Calculated properties

Within LAK ΔSCF on r²SCAN geometries, a Ga atom (neighbours O at 1.84, 1.85, 1.86 and 1.86 Å; nearest metal In at 3.04 Å; 1.95 Å from the defect) at an O vacancy (charge +2; the missing O was bonded to 2 In, 1 Ga and 1 Zn; nearest metals Zn at 1.9 Å, Ga at 2.0 Å, In at 2.3 Å, In at 3.1 Å and In at 3.6 Å) in amorphous InGaZnO$_{4}$ with a low mass density of 5.24 g cm⁻³ (remark: not checked against measurements; a learned potential made the glass; includes a lasting rearrangement of the glass; without the cell's charged background, about 0.2 eV higher per unit of positive charge) is found to have a Ga 2p core-level shift (CLS) from the mean Ga binding energy in the pristine film of -0.57 eV.

The ligand transfer O* + NbF5 → O-NbF4* + F*, which hands F to a top Ga atom (originally bonded to 3 O) on clean (010) facet of β-Ga$_{2}$O$_{3}$ (in-plane supercell area: 1.37 nm2) was studied in RPBE//r²SCAN+rVV10 (remark: not checked against measurements; a ligand has nearly transferred in the adsorbed state; the surface is metastable, as it has a lower form), where its reactant adsorption energy before reaction (negative means binding) equals -1.50 eV.

Within r²SCAN+rVV10, Ta(NtBu)(NEt2)3 adsorbed on fluorinated monoclinic HfO2(-111), with 18.3 F per nm² (molecular adsorption, coverage 0.57 nm⁻²) (remark: the surface is metastable, as it has a lower form; a bond of the surface opens) is found to have an energy cost of deforming the surface to its adsorbed geometry of 2.60 eV, an energy cost of distorting the adsorbate from its free geometry to its adsorbed geometry of 1.45 eV, an interaction energy of the strained adsorbate and surface in the distortion/interaction analysis of -5.74 eV and a nonlocal dispersion contribution to the adsorption energy of -0.83 eV.

The silicon recoil atom in Si (#227) (E$_{PKA}$ = 35.7 eV, one run, T = 0 K, 144 atoms, CN = 4 (Si), initial velocity along [-1 -0.52 -0.09], 43° off the PKA→bonded neighbor vector, impact parameter b = 1.2 Å to Si 3.7 Å ahead) was studied in PBEsol on r²SCAN geometries (remark: not checked against measurements), where its maximum potential energy along the trajectory relative to the perfect crystal equals 22.58 eV.

Within optB88-vdW//r²SCAN+rVV10, the reaction [C2H3O2]* + MoF6 → F* + [C2H3O2]MoF5* at a full inhibitor layer of acetic acid (bound by AcOH → C2H3O2* + ½ H2; 7.4 per nm²), less one molecule per cell, on pristine W(110) (1.48 nm² periodic slab model) (remark: not checked against measurements; from a constrained structure, not a true saddle; its electronic state is in doubt; the adsorbed precursor is ionized, so this holds only at about one per cell) is found to have a surface reaction barrier starting from the adsorbed state of 3.07 eV.

Within r²SCAN-D4//ωB97X-D3(BJ), gaseous Re(O)H⁺ (doublet, cation of: hydridooxorhenium) (remark: a ground state's spin is unsure) is found to have a change in electronic energy from doublet to quartet of -0.06 eV.

the reaction MoCp(CO)2* → MoCp(CO)* + CO* on Mo(321) was studied in r²SCAN+rVV10//rev-vdW-DF2 (remark: the same calculation in rev-vdW-DF2 missed its lab check; the saddle has no imaginary mode on a rigid slab), where its intrinsic activation energy of the surface step, from the adsorbed reactant equals 0.21 eV.

The reaction O-H* + ZrCl4 → O-ZrCl3* + HCl (first ligand exchange) on α-cristobalite SiO$_{2}$(101) with single silanols (one OH per surface Si) at 4.9 per nm² (1.63 nm² simulation cell) was studied in r²SCAN+rVV10, where its zero-point energy correction to the adsorption energy before reaction equals 0.04 eV and its ΔZPE of reaction (separated reactants → separated products) equals -0.11 eV.

Within HSE06-D3(BJ) on r²SCAN+rVV10 geometries, one S atom + pristine 1L-WS$_{2}$ (1H phase, no substrate) (where it comes down on the surface) is found to have a theoretical band gap at Γ for a periodic sheet of 81 atoms of 2.28 eV.

the gas-phase reaction TeBr2 + H2O → TeBr(OH) + HBr was studied in r²SCAN-D4//PBE0-D3(BJ) (remark: not checked against measurements; the saddle lies below the separated products; the barrier from the reactants' complex may be much higher), where its one-step barrier height in enthalpy at 298 K with respect to the free reactants equals 52.3 kJ/mol.

*Rh(CH$_{2}$CHCH$_{2}$)(CO)$_{2}$ + *O → *Rh(CH$_{2}$CHCH$_{2}$)(CO) + *CO$_{2}$ on Rh(111) was studied in r²SCAN+rVV10//rev-vdW-DF2 (remark: the same calculation in rev-vdW-DF2 missed its lab check; the path may rise further; only an estimate, as no saddle converged; the slab's lower magnetic state isn't used), where its activation energy E$_{a}$ (reference: reactants adsorbed separately) equals 1.83 eV.

Within DFT-r2SCAN, a free-standing 0.56 nm diameter [111] nanowire of RuSi (Pm-3m) (10 atoms per repeat, as Ru5Si5) (remark: not checked against measurements; magnetic here, unlike the bulk, perhaps spuriously) is found to have an energy per atom relative to the bulk crystal at 0 K of 1.313 eV per atom and an excess energy per unit nominal surface area at 0 K of 2.37 J/m².

B-site La (LaB) in h-BN (#194) was studied in DD-RSH-CAM (remark: the carriers may be the host's own), where its full width at half maximum of the emission band at room temperature for electron capture at charge +1 equals 0.78 eV.

AlH(CH$_{3}$)$_{2}$F(a) → AlH(CH$_{3}$)F(a) + CH$_{3}$(a) at the Al-terminated RuAl(100) surface was studied in optB88-vdW//rev-vdW-DF2 (remark: this method puts whole depositions too far uphill), where its ΔE$_{rxn}$ (species adsorbed separately) equals -0.08 eV.

H bound to the Ni vacancy in Ni$_{3}$Si (#221) was studied in RPBE on rescaled r²SCAN geometries (remark: not checked against measurements), where its base-10 logarithm of the number of vacancies per host atom needed to bind half of the hydrogen atoms at 100 °C equals -6.5, its base-10 logarithm of the number of vacancies per host atom needed to bind half of the hydrogen atoms at 400 °C equals -4.1 and its base-10 logarithm of the number of vacancies per host atom needed to bind half of the hydrogen atoms at 800 °C equals -2.9.

The reaction Ta(NMe2)5 → Ta(NMe2)4* + NMe2* (Ta(NMe2)5 = pentakis(dimethylamido)tantalum) at a full inhibitor layer of acetylacetone (enol) (bound by Hacac → C5H7O2* + ½ H2; 2.5 per nm²) on pristine Ru(0001) (in-plane cell area 1.57 nm², pressure of the gas 10 Pa) was studied in transition-state theory on rev-vdW-DF2//r²SCAN+rVV10 (remark: not checked against measurements; from a constrained structure, not a true saddle; the final products' energy is unknown; the inhibitors move aside, over an unknown barrier; with estimated vibrations), where its log10 of the site-normalized net reaction rate in s⁻¹ at 150 °C, with competing channels neglected equals -29.1, its log10 of the site-normalized net reaction rate in s⁻¹ at 250 °C, with competing channels neglected equals -24.8 and its log10 of the site-normalized net reaction rate in s⁻¹ at 350 °C, with competing channels neglected equals -21.9.

Within rev-vdW-DF2, the bond-breaking step that turns adsorbed AlH(CH$_{3}$)$_{2}$F into adsorbed Al(CH$_{3}$)$_{2}$F plus hydrogen adatom on Al/Ir-terminated IrAl(110) (remark: this method puts whole depositions too far uphill; a bond is so stretched that an adsorbate may be little more than its pieces) is found to have a ΔE$_{rxn}$ (species adsorbed separately) of -0.07 eV.

Within transition-state theory with Eckart tunneling on ωB97M-V//ωB97X-D3(BJ), the gas-phase reaction Al(CH3CH(CH3)O)(CH3)2 + SiH3NHSiH3 → Al(CH3CH(CH3)O)(N(SiH3)2)(CH3) + CH4 (second reactant: a molecular model of an imide bridge; surface modeled: silicon nitride) (remark: not checked against measurements) is found to have a log10 P$_{rxn}$ (per collision, T = 100 °C, high-pressure limit) of -10.1, a log10 P$_{rxn}$ (per collision, T = 200 °C, high-pressure limit) of -9.6, a log10 P$_{rxn}$ (per collision, T = 300 °C, high-pressure limit) of -9.2 and a log10 P$_{rxn}$ (per collision, T = 400 °C, high-pressure limit) of -8.8.

Random substitution of molybdenum by aluminum in Al$_{8}$Mo$_{3}$ (#12) (concentration 22% on the molybdenum sublattice, 6.1 per 100 sites overall) was studied in DFT-PBEsol, where its volumetric mass density equals 4.57 g cm⁻³ and its volume change relative to the perfect crystal with the same number of lattice sites (uncertainty at least 0.5 percentage points) equals 2.0 %.

The reaction [C4H9S]* + MoCl5 → Cl* + [C4H9S]MoCl4 at a full inhibitor layer of butanethiol (bound by BuSH → C4H9S* + ½ H2; 6.1 per nm²), less one molecule per cell, on pristine Cu(111) (1.48 nm² periodic slab model) was studied in r²SCAN+rVV10, where its d(Mo–S) of the reacting pair at the TS equals 3.29 Å, its d(Mo–Cl) of the reacting pair at the TS equals 2.42 Å and its d(Cl–Cu) of the reacting pair at the TS equals 2.30 Å.

Within PBEsol ΔSCF on r²SCAN geometries, the H–B complex (H$_{\mathrm{i}}$–B$_{\mathrm{C}}$) in diamond (C) (charge 0, atom: C with 1 H at 1.13 Å, 3 C at 1.52 to 1.53 Å and 1 B at 1.87 Å, 1.1 Å from the defect) (remark: such values missed their lab check; it made C-H's shift too negative) is found to have a ΔBE(C 1s) vs. defect-free bulk of 0.31 eV.

Within optB88-vdW//rev-vdW-DF2, the reaction C2* → 2 C* on Co/Si-terminated CoSi(100) precovered with 15.4 Si per nm² (periodic surface cell of 1.17 square nanometres) (remark: not checked against measurements; the surface itself rearranges) is found to have a ΔE$_{rxn}$ (species adsorbed separately) of -0.78 eV.

Within HSE06 on r²SCAN geometries, an In atom (neighbours O at 2.07, 2.08, 2.28 and 2.40 Å; H at 1.81 Å; nearest metal Ga at 3.05 Å; 1.81 Å from the defect) at an O vacancy holding one H (charge +1; as H on metal; the missing O was bonded to 3 In and 1 Ga; nearest metals In at 1.9 Å, In at 2.5 Å, In at 2.6 Å, Ga at 2.7 Å and Zn at 3.0 Å) in amorphous oxide with a metal composition of In:Ga:Zn = 1:2:1 (remark: such values missed their lab check, which had only other elements; a learned potential made the glass; includes a lasting rearrangement of the glass) is found to have a C_Q(¹¹⁵In) of 261 MHz and a quadrupole asymmetry parameter η of 0.18.

the EI fragmentation IrCl(PF$_{3}$) + e⁻ → [PF$_{3}$]⁺ + IrCl + 2e⁻ (gas phase) was studied in B2GP-PLYP-D3(BJ)//ωB97X-D3(BJ) (remark: not checked against measurements), where its minimum energy thermochemically required for the reaction at 0 K equals 13.79 eV.

A Zn atom (neighbours O at 1.97, 2.02, 2.07 and 2.08 Å; H at 1.70 Å; nearest metal Zn at 2.76 Å; 1.7 Å from the defect) at an O vacancy holding two H (charge +1; as two H on metals; the missing O was bonded to 3 In; nearest metals In at 2.1 Å, In at 2.1 Å, In at 2.2 Å, Zn at 3.3 Å and Zn at 3.4 Å) in In-Zn-O in the amorphous phase (In:Zn at. ratio 5:1) was studied in LAK on r²SCAN geometries (remark: a learned potential made the glass; the structure isn't a minimum in HSE06; the isotropic part lacks core polarization; this form is never the stable one in HSE06), where its isotropic HFCC of ⁶⁷Zn equals -57.1 MHz, its ⁶⁷Zn hyperfine coupling A$_{xx}$ (smallest-magnitude principal value) equals -46.3 MHz, its intermediate-magnitude principal value of the ⁶⁷Zn hyperfine tensor equals -48.8 MHz and its largest-magnitude principal value of the ⁶⁷Zn hyperfine tensor equals -76.2 MHz.

H2 adsorbed on a full inhibitor layer of HCOOH (bound by HCOOH + OH* → CHO2* + H2O; 4.5 per nm²) on a-Al$_{2}$O$_{3}$ with an OH site density of 7.2 sites/nm² (1.11 nm² periodic slab model) was studied in transition-state theory on rev-vdW-DF2//r²SCAN+rVV10 (remark: r2SCAN+rVV10 missed its lab check on layers' densities and losses; one patch of a glass that a learned potential made; the slab has a lower form), where its log10 k$_{des}$ (k$_{des}$ in s⁻¹) for desorption of the intact molecule at 150 °C equals 12.9, its log10 k$_{des}$ (k$_{des}$ in s⁻¹) for desorption of the intact molecule at 250 °C equals 12.9, its log10 k$_{des}$ (k$_{des}$ in s⁻¹) for desorption of the intact molecule at 350 °C equals 12.9 and its log10 k$_{des}$ (k$_{des}$ in s⁻¹) for desorption of the intact molecule at 450 °C equals 12.9.

a single interstitial Cu atom in a-TiN (relaxed from the largest voids, site-averaged) was studied in DFT-r2SCAN (remark: this method missed its lab check; a learned potential made the glass; the glass settled further at some sites; single hops understate the barrier to diffusion), where its energy barrier of the most facile single hop equals 1.23 eV and its solution energy at the saddle point of the lowest-barrier hop, relative to bulk Cu equals 2.47 eV.

The reaction Ru(EtCp)* + H2 → RuH* + EtCpH on AlN(0001), with NH2 on three in four of the top Al atoms and NH3 on the rest, carrying the product of N-H* + Ru(EtCp)2 → N-Ru(EtCp)* + EtCpH (1.00 nm² periodic slab model) was studied in r²SCAN+rVV10 (remark: not checked against measurements; a higher saddle may lie on the way; the polar slab has an unscreened field; the precursor's own reaction is doubtful; the reference surface relaxed to a lower form), where its surface reaction barrier starting from the adsorbed state equals 1.36 eV and its E$_{TS}$ relative to the separated reactants equals 1.29 eV.

the elementary step Al(N(CH$_{3}$)$_{2}$)2(C5H5)* → Al(N(CH$_{3}$)$_{2}$)2* + C5H5* over RhAl(110) with mixed Al/Rh termination was studied in r²SCAN+rVV10//rev-vdW-DF2 (remark: the same calculation in rev-vdW-DF2 missed its lab check; an earlier saddle may be higher), where its intrinsic activation energy of the surface step, from the adsorbed reactant equals 0.26 eV and its transition-state energy relative to the gas-phase reactant equals -3.10 eV.

Ru_1 on Mg(0001) was studied in transition-state theory on RPBE with r²SCAN+rVV10's prefactor (remark: the same calculation in r2SCAN+rVV10 missed its lab check on barriers; the adatom is metastable, as it's lower once it enters or rearranges the surface; functionals disagree on its spin; only a scale, as the barrier is under 3 kT), where its single-path hopping rate in the most favorable direction at 250 °C equals 1.3e+11 s⁻¹ and its single-path hopping rate in the most favorable direction at 400 °C equals 2.5e+11 s⁻¹.

Within ωB97M-V/SMD//B3LYP-D4 with no outer waters, the aqueous conversion of [Ga(C2H7NO)(H2O)4]³⁺ (octahedral, singlet, ligand bound by 1 alcohol OH and 1 amine N, protonated at coordinated alcohol O) to [Ga(C2H8NO)(OH)(H2O)4]³⁺ (octahedral, singlet, ligand bound by 1 alcohol OH, protonated at amine N and coordinated alcohol O) (balanced by liquid water; ligand, in any protonation state: ethanolamine) (remark: not checked against measurements) is found to have a standard-state Gibbs free energy change (25 °C) of 6.2 kJ/mol.

Fe on Si's site in 4H-SiC (P63mc) (4H polytype, charge -1, spin 5/2, on the hexagonal site of Si, about C3v symmetry, nucleus: Fe with 4 C at 2.00 to 2.01 Å, part of the defect and with the most spin) was studied in DFT-HSE06 (remark: transition-metal guests' couplings missed their lab check; the orbital term is left out, and may be large), where its ⁵⁷Fe Fermi contact coupling equals -10.6 MHz and its iron-57 axial hyperfine constant (A∥ − A$_{iso}$)/2 equals 0.01 MHz.